When a t-ZrO2 (001) slab in vacuum (P42/nmc, 6 cation layers) (orientation given for a 3.6 × 3.6 × 5.2 Å bulk cell, 2×1 slab cell, adsorbate-free) is calculated with PBEsol on r²SCAN+rVV10 geometries (remark: not checked against measurements; it may have no barrier to the lower form; only metastable), the E_surf (mean of both faces) is 1.35 J/m², the energy above the bulk monoclinic (P21/c) polymorph is 442.7 meV per cation and the abs. face-to-face vacuum-level offset is 0.00 eV.
We ran HSE06 hybrid DFT on the point defect Ir_Ti in rutile TiO2 (total spin moment of 2 μB in the +1 charge state and 1 μB in the 0 charge state) (remark: depends on the cell's size; such energies were too low in their lab check) and found that its vertical luminescence energy for conduction-band electron capture, initial defect charge +1 is 1.17 eV and its vertical optical ionization energy, electron to the conduction band, initial charge state 0 is 2.60 eV.
We ran HSE06 hybrid DFT on B on Si's site near the interface of SiO2 on Si(001) (model 3) (located in Si, interface 1 at a distance of 7.7 Å) (remark: one site in one model; shallow levels aren't counted) and found that its stable charge state throughout the Si band gap is -1 e.
We ran r2SCAN meta-GGA on F on O's site next to interstitial H in HfO2 (Pca21) (charge -2, at a 3-fold site of O, C1 symmetry, local vibrational mode: the 2nd highest of 3) and found that its proportion of the vibrational mode's kinetic energy localised on the hydrogen of the defect is 0.97.
We ran RPBE//rev-vdW-DF2 on CHC(O)CHC(O)O(a) → CC(O)CHC(O)O(a) + H(a) on the Pt(111) facet (remark: not checked against measurements) and found that its reaction energy with each species adsorbed separately is 0.12 eV.
When the (F_O–W_Hf) defect complex in ZrHfO4 (No. 7) (ferroelectric orthorhombic phase with alternating (001) planes of Hf and Zr, q = 0, S = 3/2, at the O site neighboring 2 Hf and 1 Zr at 2.11 Å on average, near-C1 symmetry) is calculated with HSE06 hybrid DFT, the total net spin on fluorine atoms is 0.07 electrons, the total net spin on hafnium atoms is 0.03 electrons, the total net spin on oxygen atoms is 0.57 electrons, the total net spin on tungsten atoms is 2.20 electrons and the total net spin on zirconium atoms is 0.13 electrons.
We ran PBEsol on HSE06 geometries on the (Ag_Zn–H_i) defect complex in wurtzite ZnO (No. 186) (charge +1, spin 1/2, about Cs symmetry, nucleus: Ag with 3 O at 2.02 to 2.17 Å and 1 H at 2.05 Å, part of the defect and with the most spin) (remark: sensitive to the k-mesh) and found that its ∫(ρ↑ − ρ↓) dV over the atom's Voronoi cell is 0.283 electrons.
When gaseous P(vinyl)3 (name: trivinylphosphine) is calculated with binary-encounter-Bethe (BEB) theory on Hartree-Fock orbitals with an ωB97M-V threshold (remark: this method missed its lab check), the maximum total electron-impact ionization cross section is 17.9 Å².
When cleavage of the Si–C bond in Si(OH)3-CH3, a molecular model of low-k organosilicate glass, by the F⁻ ion in water (6 additional explicit water molecules, 1 M etchant, associative mechanism) is calculated with PBE0-D3(BJ)/SMD//B3LYP-D4 (remark: this method missed its lab check; the change with temperature is unreliable), the log10 of the Eyring rate constant per bond (s⁻¹) at 80 °C and 1 M etchant is -10.7.
We ran r²SCAN+rVV10 on C2H4 adsorption on GaN(0001) covered by NH2 on 0.75 and NH3 on 0.25 of the top Ga atoms (intact molecule, surface coverage 0.95 nm^-2) (remark: not checked against measurements; the slab has an unscreened polarization field) and found that its ΔE_ads (negative means binding) is -0.24 eV.
We ran ωB97M-V/SMD//B3LYP-D4 on the second intermediate in Sc–O bond cleavage of ScCl2(H2O)-OSc(OH)2(H2O) (Sc2O3 cluster model) by H3PO4 in water (3 further explicit waters, etchant at 1 mol/L, a path on which the metal first binds the new group; at this point: with the bond whole and a new group other than water on the metal) and found that its Sc-O Wiberg bond order (bond to the leaving group) is 0.21, its intrinsic atomic orbital partial charge on the central scandium atom is 1.14 e and its IAO charge q(O) of the leaving atom is -0.70 e.
When an O atom (bonded to 4 Zn; 3.05 Å from the defect) at an O vacancy (charge 0; the missing O was bonded to 1 In and 3 Zn; nearest metals Zn at 1.5 Å, Zn at 1.5 Å, In at 2.1 Å, Zn at 2.5 Å and Zn at 3.0 Å) in non-crystalline In-Zn oxide of metal composition In:Zn = 1:3 is calculated with r2SCAN meta-GGA (remark: such values missed their lab check; a learned potential made the glass; it may ionize in a larger cell), the ¹⁷O quadrupolar coupling constant C_Q is -2.33 MHz and the electric-field-gradient (EFG) asymmetry η is 0.58.